Calculated properties

Crystal, Space group, Case, Method, Remark, Result
gallium(III) nitride, -, "F-for-N substitution next to the Ga vacancy, lowest formation energy configuration for each q", HSE06, not checked against measurements, "hydrostatic strain-induced shift in formation energy for charge state q = 0 at ΔV/V = -1.5% 83 meV; hydrostatic strain-induced shift in formation energy for charge state q = 0 at ΔV/V = +1.5% -100 meV; ΔE_form (-2% biaxial strain, (001) plane, q = 0) 103 meV; ΔE_form (+2% biaxial strain, (001) plane, q = 0) -260 meV; ΔE_form (-1% strain, uniaxial stress ∥ [100], q = 0, most stable orientation) 6 meV; ΔE_form (+1% strain, uniaxial stress ∥ [100], q = 0, most stable orientation) -49 meV"
monoclinic HfO2, P21/c, "Ca on Hf's site next to Ta on Hf's site, in its lowest form at each charge", HSE06, the supercell may bias an open shell's anisotropy; not checked against measurements, "shift of the defect formation energy on -1.5% hydrostatic volume change, q = -2, Fermi level pinned at the valence band maximum 142 meV; shift of the defect formation energy on +1.5% hydrostatic volume change, q = -2, Fermi level pinned at the valence band maximum -118 meV; E_form(ε_biax = -2%) − E_form(ε_biax = 0), (001) plane, q = -2, E_F = E_V 402 meV; E_form(ε_biax = +2%) − E_form(ε_biax = 0), (001) plane, q = -2, E_F = E_V -342 meV; ΔE_f (q = -2, E_F = E_VBM) at -1% strain under uniaxial stress along [100] 120 meV; ΔE_f (q = -2, E_F = E_VBM) at +1% strain under uniaxial stress along [100] -122 meV"
monoclinic zirconium dioxide, -, "Cl-for-O substitution next to a Ga-for-Zr substitution, lowest formation energy configuration for each q", HSE06, not checked against measurements, "hydrostatic strain-induced shift in formation energy for charge state q = 0 at ΔV/V = -1.5% 112 meV; hydrostatic strain-induced shift in formation energy for charge state q = 0 at ΔV/V = +1.5% -136 meV; ΔE_form (+2% biaxial strain, (001) plane, q = 0) -112 meV; change in defect formation energy at -1% strain under uniaxial stress along [100], charge state 0 25 meV; change in defect formation energy at +1% strain under uniaxial stress along [100], charge state 0 -28 meV"